Computed values

- Ni1 Pd3 Ru4 Si4 (space group I-42m, No. 121): HSE12 density of states within about 0.4 eV of the Fermi level 0.206 states/eV per atom, spin polarisation near the Fermi level -51.14 %, largest spin moment on one atom 1.468 μB